* CdMnSeTe in P3m1, constrained to the CdZnSeTe lattice: r2SCAN maximum spin magnetic moment on a single atom 4.461 μ_B
* Mn2ZrWO8 in Amm2: r2SCAN maximum spin magnetic moment on a single atom 3.119 μ_B
* Ag2Cl6Re in R-3: r2SCAN+rVV10 (remark: not the ground state) maximum spin magnetic moment on a single atom 2.473 μ_B
* Mn2CoB2O6 in Pnnm: r2SCAN maximum spin magnetic moment on a single atom 4.570 μ_B
* ReO3-type F3Fe in Pm-3m, (001)-plane biaxial strain: +1.6%: PBE+U maximum spin magnetic moment on a single atom 4.481 μ_B, E_strain 4.757 meV atom⁻¹, avg. in-plane stress (+ = tension) 3.872 GPa [measured: unstrained F3Fe (pyrochlore, Fd-3m): ordered moment 3.32 μB (for Fe, neutron diffraction)]
* CsMg2O10V3 in P4/mmm: PBE+U maximum spin magnetic moment on a single atom 0.000 μ_B
* Co3FePd2 in P3m1: PBEsol maximum spin magnetic moment on a single atom 2.834 μ_B
* AuCrO2 in C2/m: HSE06 maximum spin magnetic moment on a single atom 2.874 μ_B
* H3MnNa in Pm-3m, (111)-plane biaxial strain: -0.75%: HSE06 (remark: not the ground state) maximum spin magnetic moment on a single atom 4.186 μ_B
* B6Ba2CoO12 in R-3: PBE+U maximum spin magnetic moment on a single atom 2.770 μ_B
* Cd2F6Ni2O in Fd-3m: r2SCAN maximum spin magnetic moment on a single atom 1.750 μ_B
* CoF4Fe in Cmmm, -0.8% [010] uniaxial strain: vdW-DF-C09 maximum spin magnetic moment on a single atom 3.729 μ_B